Within DFT-r2SCAN, the Cd-Ga pair (Cd<sub>Ga</sub>–Ga<sub>i</sub>) in α-gallium nitride (charge +2, atom: N with 3 Ga at 1.88 to 1.96 Å and 1 Cd at 2.05 Å, 2.1 Å from the defect) is found to have a ground-state Bader charge of N of -1.56 e and a defect-induced change in the Bader charge on nitrogen of 0.05 e.
Within r²SCAN on r²SCAN+rVV10 geometries, an N atom (bonded to 2 N, and to Ta of the surface) of intact adsorbed benzotriazole on clean c-TaN(100) with a distorted structure (adsorbed at an areal density of 0.65/nm²) (remark: the thin slab distorts; the surface is metastable, as it has a lower form) is found to have a ground-state Bader charge of N of -0.45 e, a Bader charge on core-ionised N, counting the hole's positive charge of -0.53 e and a ΔN<sub>Bader</sub> of the adsorbate (core-hole state minus ground state, overestimates charge transfer) of 0.69.